First-principles data

crystal	space group	system	theory	remark	result
NaTa<sub>3</sub>O<sub>8</sub>	No. 72	-	r2SCAN shifted to the HSE06 gap	-	n(0) 2.17; clamped-ion dielectric permittivity ε(∞) 4.73; index of refraction n for 589 nm light 2.23; long-wavelength birefringence 0.092; refractive-index anisotropy at 589 nm 0.107; constringence 30
LiSb<sub>3</sub>O<sub>4</sub>I<sub>2</sub>	No. 38	-	DFT-r2SCAN	-	number of electrons in occupied 5s states per Sb atom 1.7; barycentre of the filled part of the Sb 5s band referenced to the valence band edge E<sub>v</sub> -7.34 eV; number of electrons in occupied 5p states per Sb atom 1.6; barycentre of the filled part of the Sb 5p band referenced to the valence band edge E<sub>v</sub> -4.61 eV; number of electrons in occupied 2p states per O atom 5.0; barycentre of the filled part of the O 2p band referenced to the valence band edge E<sub>v</sub> -4.42 eV
C3H4BrCdN3S	No. 14	-	r2SCAN+rVV10	-	zz component of the Cd electric-field-gradient tensor in its principal axis system 10.0 ×10²¹ V/m²; Cd quadrupolar asymmetry parameter η<sub>Q</sub> 0.88; zz component of the S electric-field-gradient tensor in its principal axis system 21.0 ×10²¹ V/m²; S quadrupolar asymmetry parameter η<sub>Q</sub> 0.39; magnitude of the S quadrupole coupling constant 35.2 MHz; position of the highest-frequency peak in the sulfur NQR spectrum 18.0 MHz
YFe(AsO<sub>4</sub>)<sub>2</sub>	No. 119	-	r2SCAN+U	-	shortest As–O bond length 1.68 angstrom; shortest Fe–O bond length 2.17 angstrom; shortest Y–O bond length 2.24 angstrom
Ba3GeO5	R3m	-	DFT-r2SCAN	-	mean Ba Bader volume 26.0 Å³; mean Ge Bader volume 8.6 Å³; mean O Bader volume 17.7 Å³
Fr<sub>2</sub>MnI<sub>6</sub>	No. 225	-	DFT-HSE06	-	calculated bandgap E<sub>g</sub> for a single spin orientation 3.38 eV
RbNaAg<sub>2</sub>Br<sub>4</sub>	No. 23	-	DFT-HSE06	-	calculated bandgap energy 2.5 eV
KGe<sub>2</sub>VCl<sub>8</sub>	No. 2	-	r2SCAN+U+rVV10	-	magnitude of the Ge quadrupole coupling constant 82.0 MHz; position of the highest-frequency peak in the germanium NQR spectrum 13.6 MHz; zz component of the V electric-field-gradient tensor in its principal axis system -7.71 ×10²¹ V/m²; V quadrupolar asymmetry parameter η<sub>Q</sub> 0.19; magnitude of the V quadrupole coupling constant 9.69 MHz; position of the highest-frequency peak in the vanadium NQR spectrum 2.07 MHz
C<sub>12</sub>H<sub>16</sub>GaNO<sub>5</sub>W	No. 2	-	r2SCAN+rVV10	-	mean N Bader volume 8.4 Å³; mean H Bader volume 7.4 Å³; mean Ga Bader volume 14.3 Å³; mean W Bader volume 13.9 Å³; mean C Bader volume 9.5 Å³; mean O Bader volume 19.8 Å³
NbZn<sub>4</sub>	No. 74	-	DFT-r2SCAN	-	volume 15 Å³ per atom
Co<sub>2</sub>PdPt<sub>3</sub>	No. 123	-	DFT-r2SCAN	-	spectral reflectance R(λ) at 450 nm 65 %; spectral reflectance R(λ) at 550 nm 69 %; spectral reflectance R(λ) at 633 nm 70 %; spectral reflectance R(λ) at 650 nm 71 %
Ti<sub>6</sub>ZnAl	No. 123	-	DFT-r2SCAN	-	PDOS(E<sub>F</sub>) of titanium 3d orbitals per eV per atom of Ti 1.01; PDOS(E<sub>F</sub>) of zinc 3d orbitals per eV per atom of Zn 0.019; PDOS(E<sub>F</sub>) of aluminum 3p orbitals per eV per atom of Al 0.12
Eu(BH4)2	Pbcn	151Eu Mössbauer spectrum	DFT-r2SCAN	-	isomer shift at Eu nuclei (EuF<sub>3</sub> standard) -14.4 mm/s; electric quadrupole interaction parameter eQV_zz for europium 9.53 mm/s; zz component of the Eu electric-field-gradient tensor in its principal axis system 7.58 ×10²¹ V/m²; Eu quadrupolar asymmetry parameter η<sub>Q</sub> 0.38
Ag<sub>5</sub>Au<sub>4</sub>Al	No. 2	-	DFT-r2SCAN	-	mean Ag Bader volume 16.2 Å³; mean Au Bader volume 20.3 Å³; mean Al Bader volume 9.2 Å³
Zr2V3Rh	R-3m	-	DFT-r2SCAN	-	ρλ along the worst axis 23.2 ×10⁻¹⁶ Ω m²
Na<sub>2</sub>PbRhF<sub>8</sub>	No. 10	-	DFT-r2SCAN	-	magnetic moment 0.1 μ_B/atom
CsRb<sub>3</sub>Zn<sub>2</sub>Pb<sub>2</sub>	No. 6	-	DFT-r2SCAN	-	calculated E<sub>g</sub> (direct) 0.56 eV; calculated band gap with SOC 0.50 eV
CsFeUN<sub>3</sub>	No. 11	-	DFT-r2SCAN	-	maximum spin moment within an atomic sphere 2.80 μ_B
C<sub>28</sub>H<sub>18</sub>N<sub>4</sub>O<sub>8</sub>Zn<sub>2</sub>	No. 2	-	r2SCAN+rVV10	-	band-gap shift per unit pressure -133 meV/GPa; calculated volumetric deformation potential of the energy gap 1.80 eV; incompressibility K 13.5 GPa
PtRhTe<sub>2</sub>	No. 160	-	r2SCAN+rVV10	-	mean Pt Bader volume 20.2 Å³; mean Rh Bader volume 17.3 Å³; mean Te Bader volume 26.2 Å³
CaZrZn<sub>2</sub>	No. 123	-	DFT-r2SCAN	-	single-crystal elastic constant C11 96.2 GPa; single-crystal elastic constant C12 58.0 GPa; single-crystal elastic constant C13 43.8 GPa; single-crystal elastic constant C33 112 GPa; single-crystal elastic constant C44 42.2 GPa; single-crystal elastic constant C66 67.8 GPa
Na<sub>2</sub>BaFeV<sub>2</sub>O<sub>8</sub>	No. 12	-	r2SCAN+U	-	zz component of the Na electric-field-gradient tensor in its principal axis system -0.67 ×10²¹ V/m²; Na quadrupolar asymmetry parameter η<sub>Q</sub> 0.16; magnitude of the Na quadrupole coupling constant 1.69 MHz; position of the highest-frequency peak in the sodium NQR spectrum 0.851 MHz; zz component of the Ba electric-field-gradient tensor in its principal axis system -18.5 ×10²¹ V/m²; Ba quadrupolar asymmetry parameter η<sub>Q</sub> 0.03
Ag<sub>2</sub>ZrSe<sub>3</sub>	No. 1	-	DFT-r2SCAN	-	rigidity modulus 17.8 GPa; Young's modulus (Y) 47.3 GPa; Poisson's ratio ν 0.33; density 6.53 g/cm^3; incompressibility K 45.0 GPa; elastic anisotropy index Aᵁ 0.87
VPd<sub>2</sub>Pt<sub>3</sub>	No. 11	-	DFT-r2SCAN	-	ω<sub>p</sub> 3.09 eV; rms electron group velocity at E<sub>F</sub> 2.49 ×10⁵ m/s; ρ<sub>0</sub> × λ 14.0 ×10⁻¹⁶ Ω m²; smallest principal plasma frequency 2.48 eV; largest intraband plasma frequency 3.44 eV; electrical resistivity times electron mean free path (ρ·λ) for transport along the best axis 11.6 ×10⁻¹⁶ Ω m²
Cu<sub>2</sub>ZnO<sub>3</sub>	No. 59	-	DFT-r2SCAN	-	electron effective mass along the a axis 1.6 mₑ; effective electron mass in the b direction 8.6 mₑ; m<sub>e</sub>* along c 22 mₑ
CaFeSnF<sub>6</sub>	No. 102	-	r2SCAN+U	-	absolute value of the spin moment μ<sub>S</sub> at the Fe site (SOC included) 3.42 μ_B; spin contribution to the total magnetic moment with SOC 4.00 μB per formula unit
ScOF	Pbca	-	DFT-r2SCAN	-	shortest Sc–O bond length 2.08 angstrom; shortest Sc–F bond length 2.13 angstrom
Y2NiIrB2N2	P-4m2	-	DFT-r2SCAN	metallic, and in good metals electrons carry most of the heat	κ<sub>e</sub> (Wiedemann–Franz, 300 K) 25 W/m·K; bulk-to-shear modulus ratio 1.86; longitudinal acoustic velocity 6.60 km/s; transverse sound velocity 3.69 km/s; v<sub>m</sub> 4.11 km/s; T<sub>D</sub> 534 K; κ<sub>L</sub>,min 1.5 W/m·K
Co<sub>2</sub>RuZnN	No. 123	-	DFT-r2SCAN	-	ε<sub>2</sub>^inter(3 eV) 12; ε<sub>2</sub>^inter(5 eV) 10
KLaCr<sub>2</sub>O<sub>8</sub>	No. 14	-	DFT-r2SCAN	-	magnitude of the La quadrupole coupling constant 54.7 MHz; position of the highest-frequency peak in the lanthanum NQR spectrum 11.1 MHz
YPt<sub>6</sub>Cu<sub>6</sub>	No. 71	-	DFT-r2SCAN	-	ω<sub>p</sub> 3.97 eV; rms electron group velocity at E<sub>F</sub> 5.30 ×10⁵ m/s; ρ<sub>0</sub> × λ 17.5 ×10⁻¹⁶ Ω m²; smallest principal plasma frequency 3.47 eV; largest intraband plasma frequency 4.32 eV; electrical resistivity times electron mean free path (ρ·λ) for transport along the best axis 14.8 ×10⁻¹⁶ Ω m²
filled skutterudite EuFe<sub>4</sub>P<sub>12</sub>	-	Mössbauer hyperfine parameters of 151Eu	DFT-r2SCAN	-	isomer shift at Eu nuclei (EuF<sub>3</sub> standard) -6.7 mm/s; electric quadrupole interaction parameter eQV_zz for europium 0.00 mm/s